{"compound": "HfMoZrCN2", "space_group": "Cmcm", "system": "at 8 GPa", "method": "PBEsol+DMFT", "largest long-lived d-shell local moment in the paramagnetic state [Bohr magnetons]": 0.477, "largest equal-time local magnetic moment of any d shell [Bohr magnetons]": 1.768, "quasiparticle mass enhancement 1/Z": 1.344}
{"compound": "SnGe2C", "space_group": "R3m", "system": "+2% (0001) biaxial strain", "method": "DFT (PBEsol)", "mean density of states in a window of roughly ±0.2 eV centred on E_F [states/eV per atom]": 0.071, "strain energy per atom [meV atom⁻¹]": 9.619, "average in-plane stress (tensile positive) [GPa]": 3.870}
{"compound": "LaWN3", "space_group": "P2_1/m", "method": "DFT (PBEsol)", "formation energy [eV per atom]": -1.11}
{"compound": "Sr3V2O8", "space_group": "R-3m", "system": "-3% biaxial strain in the (10-10) plane", "method": "hybrid DFT (HSE06)", "theoretical electronic band gap [eV]": 5.25, "lab value": "unstrained Sr3V2O8 (rhombohedral, R-3m): optical gap 3.85 eV (fundamental absorption boundary, optical absorption)"}
{"compound": "In2Ge2ScGaTe6", "space_group": "C2", "method": "SCAN+rVV10", "mean density of states in a window of roughly ±0.4 eV centred on E_F [states/eV per atom]": 0.297}
{"compound": "Ti5Ge", "space_group": "Cmmm", "method": "GAM", "average volume per atom [Å³ per atom]": 16.5}
{"compound": "Pt7Cu", "space_group": "Fm-3m", "method": "LAK", "remark": "doubtful", "mean density of states in a window of roughly ±0.2 eV centred on E_F [states/eV per atom]": 1.327}
{"compound": "MoCr7", "space_group": "I4/mmm", "system": "-2% (001) biaxial strain", "method": "hybrid DFT (HSE06)", "remark": "without LO-TO splitting", "highest phonon wavenumber at q = 0 (without LO–TO splitting) [cm⁻¹]": 358}